At the r2SCAN+rVV10 level, hexagonal CrRbH3 (P63/mmc, #194) shows a total magnetic moment per atom of 0.0 μB/atom.
According to DFT-PBE, orthorhombic Ni7B8 (Immm, #71) has a total magnetic moment per atom of 0.0 μB/atom.
At the DFT-r2SCAN level, cubic CoTaGe (F-43m, #216) shows a total magnetic moment per atom of 0.0 μB/atom.
According to r2SCAN+rVV10, Li2TcI6 (P-31m) has a total magnetic moment per atom of 0.0 μB/atom.
At the DFT-r2SCAN level, hexagonal MoTaBa2O6 (P63/mmc, #194) shows a total magnetic moment per atom of 0.0 μB/atom.
According to DFT-r2SCAN, tetragonal Ba2LiNaH6 (P4mm, #99) has a total magnetic moment per atom of 0.0 μB/atom.
At the r2SCAN+rVV10 level, monoclinic BiSrO2I (P21/m, #11) shows a total magnetic moment per atom of 0.0 μB/atom.
According to r2SCAN+rVV10, hexagonal SnCoY (P-62m, #189) has a total magnetic moment per atom of 0.0 μB/atom.